tetragonal ordered Cs₂Te₀.₅Se₀.₅ (P4/mmm) | PET-OMAD-S (machine-learned potential) | shear modulus (Hill average) 4.04 GPa | Young's modulus (Hill average) 10.92 GPa | elastic constant C11 17.03 GPa | elastic constant C12 11.03 GPa | elastic constant C13 8.49 GPa | elastic constant C33 20.05 GPa
orthorhombic RhCdIn (Imma) | AM05 | volume 20.7 Å³/atom